crystal	system	functional	remark	ħω_eff, charge state q = +3, along the +3/+2 configuration coordinate [meV]	relaxation energy in charge state +2, from the equilibrium geometry of charge state +3 [eV]	Huang-Rhys parameter for charge state +2, from the relaxed geometry of charge state +3	ħω_eff, charge state q = +2, along the +3/+2 configuration coordinate [meV]	0 K emission peak width (FWHM) for capture of a CBM electron by the +3 charge state [eV]
monoclinic HfO$_2$	Os-on-Hf substitution, net spin 1 μB at charge +3 and 2 μB at charge +2	r²SCAN	such values missed their lab check	30	0.75	18	32	0.47